Compound	Symmetry	System	Functional	Result	experimental value
TaNbVN3	P3m1	-1% uniaxial strain parallel to [1-100]	DFT (LDA)	unit-cell edge length a 2.839 Å; c 8.318 Å; mass per unit volume 10.42 g cm⁻³; average nearest-neighbor distance 2.127 Å; smallest first-neighbour distance of vanadium 2.073 Å; longest V bond length in the first coordination shell 2.090 Å	-
ordered Sc0.5Al0.5N	P4/mmm	-2% (110) biaxial strain	DFT-PBE	unit-cell edge length a 3.054 Å; c 4.265 Å; mass per unit volume 4.176 g cm⁻³; average nearest-neighbor distance 2.122 Å; smallest first-neighbour distance of nitrogen 2.122 Å; longest N bond length in the first coordination shell 2.196 Å	-
CrSb2	Fdd2	-1.5% (010) biaxial strain	DFT-PBE	unit-cell edge length a 11.87 Å; lattice constant b 13.93 Å; c 6.544 Å; mass per unit volume 7.256 g cm⁻³; average nearest-neighbor distance 2.678 Å; smallest first-neighbour distance of antimony 2.678 Å	unstrained CrSb2 (loellingite, Pnnm): density 7.24 g/cm³
Sn2GeSiO8	Pm	+0.75% (001) biaxial strain	DFT-PBEsol	unit-cell edge length a 4.537 Å; lattice constant b 3.038 Å; c 9.089 Å; mass per unit volume 6.179 g cm⁻³; average nearest-neighbor distance 1.903 Å; smallest first-neighbour distance of oxygen 1.756 Å	-